ferroelectric Pca2_1 HfO₂(111) film sandwiched between Ru(0001) electrodes under short-circuit conditions, 6 cation planes thick, hcp Ru strained to fit the film, abrupt single-domain model, polarization counted from cubic fluorite, with 1/2 H added for each outermost cation at its top interface, polarized toward the top interface; RPBE on r2SCAN+rVV10 geometries (remark: not checked against measurements; includes any change in the interface's reconstruction); H uptake energy of the interface relative to the stoichiometric interface and H₂ at 0 K, uncorrected: -0.34 eV per H added
a shorted capacitor of polar (Pca21) Hf0.5Zr0.5O2 (001) between Si-ended CoSi2(001) electrodes, 8 cation planes thick, ordered alloy, fluorite-type CoSi2 strained to fit the film, abrupt single-domain model, polarization counted from cubic fluorite, with 1/2 H added for each outermost cation at its top interface, polarized toward the top interface; RPBE on r2SCAN+rVV10 geometries (remark: not checked against measurements; the electrode is strained by up to 5.1%; includes any change in the interface's reconstruction); H uptake energy of the interface relative to the stoichiometric interface and H₂ at 0 K, uncorrected: 0.57 eV per H added